Computed values

PBEsol on HSE06 geometries run on gallium nitride, Cd_Ga-Ca_Ga complex, charge -1, spin 1/2, about Cs symmetry, nucleus: Ga with 4 N at 1.90 to 1.94 Å, 1.9 Å from the atom with the most spin, mean of 2 alike (remark: the isotropic part lacks core polarization) finished: Fermi contact term for ⁶⁹Ga = -62.6 MHz, dipolar hyperfine coupling T(⁶⁹Ga) (A∥ = A_iso + 2T) = -1.52 MHz